Computed values

- (112) orthorhombic LaMg₂Ru surface (space group Cmcm): DFT-r2SCAN surface formation energy 0.81 J/m²
- Cu2SiSe3 (space group Cmc21), (100) surface: r²SCAN+rVV10 surface formation energy 0.36 J/m²
- (211) cubic NaReO₃ surface (space group Pm3̄m): DFT-PBEsol surface formation energy 1.31 J/m²
- (011̄2) rhombohedral Ni₃MnO₆ surface (space group R3): DFT-r2SCAN (remark: may be polar) surface formation energy 1.39 J/m²
- (001) tetragonal AlSF surface (space group P4₂/mmc): DFT-r2SCAN (remark: may be polar) surface formation energy 2.62 J/m²
- (112) tetragonal ordered Cd₀.₅Zn₀.₅SnN₂ surface (space group I4̄): r²SCAN+rVV10 (remark: may be polar) surface formation energy 2.09 J/m²
- (101̄1) rhombohedral Pt₇IrO₁₅F surface (space group R3): DFT-r2SCAN surface formation energy 1.36 J/m²
- VN (space group P63/mmc), (10-13) surface: DFT-r2SCAN surface formation energy 2.73 J/m²
- (101̄) monoclinic Ag₁₅Mg₈InGe₈Se₃₂ surface (space group P2): DFT-r2SCAN surface formation energy 0.40 J/m²
- (110) ordered inverse spinel MgGa₂O₄ surface (space group P4₁22): DFT-r2SCAN surface formation energy 1.35 J/m²
- (011̄5) rhombohedral K₅Bi₆Te₁₂ surface (space group R3̄m): r²SCAN+rVV10 surface formation energy 0.41 J/m²
- (101) tetragonal Yb₄SiTe₂ surface (space group I4̄2d): DFT-r2SCAN (remark: may be polar) surface formation energy 0.70 J/m²
- (113) tetragonal Ni₅Pt₃ surface (space group P4/mmm): DFT-r2SCAN surface formation energy 2.01 J/m²
- (112̄0) rhombohedral WB₂ surface (space group R3̄m): DFT-r2SCAN surface formation energy 3.50 J/m²
- (213) tetragonal Tb₅Ag₂Sb surface (space group I4/mcm): r²SCAN+rVV10 surface formation energy 1.28 J/m²
- Ag3Al5S9 (space group Cc), (101) surface: r²SCAN+rVV10 surface formation energy 0.70 J/m²
- (201̄) monoclinic V₃₂N₃ surface (space group P2/m): DFT-r2SCAN surface formation energy 2.85 J/m²
- (11̄1) triclinic La₅Th₃Ge₆ surface (space group P1): DFT-r2SCAN surface formation energy 1.06 J/m²
- Sc4RuCl6 (space group Pbam), (120) surface: r²SCAN+rVV10 (remark: may be polar) surface formation energy 0.27 J/m²
- (201) tetragonal Ni₂Pt₃ surface (space group P4/m): DFT-r2SCAN surface formation energy 2.03 J/m²
- (100) tetragonal Pd₂CuAl surface (space group I4/mmm): DFT-r2SCAN surface formation energy 1.73 J/m²
- (110) cubic La₃Pt₃Bi₄ surface (space group I4̄3d): r²SCAN+rVV10 surface formation energy 0.97 J/m²
- (100) monoclinic K₁₇CuC₁₈O₁₈N₁₈ surface (space group C2): DFT-r2SCAN surface formation energy 0.59 J/m²
- (011̄5) rhombohedral ordered Mg₀.₅Cd₀.₅Te surface (space group R3m): r²SCAN+rVV10 (remark: may be polar) surface formation energy 0.55 J/m²